Ba2NiVO6 (P4/mmm) by CHGNet 0.3.0 (machine-learned potential) (remark: without LO-TO splitting) → ω_max(Γ) 619 cm-1